Simulation summary

At the binary-encounter-Bethe (BEB) theory on Hartree-Fock orbitals with an ωB97M-V threshold level, gaseous GeH3(OSiMe3) (name: (trimethylsiloxy)germane) (remark: not checked against measurements) shows a total electron-impact ionization cross section at 70 eV of 17.1 Å², a total electron-impact ionization cross section at 100 eV of 16.6 Å², a total electron-impact ionization cross section at 200 eV of 13.0 Å², a total electron-impact ionization cross section at 500 eV of 7.56 Å² and a total electron-impact ionization cross section at 1000 eV of 4.56 Å².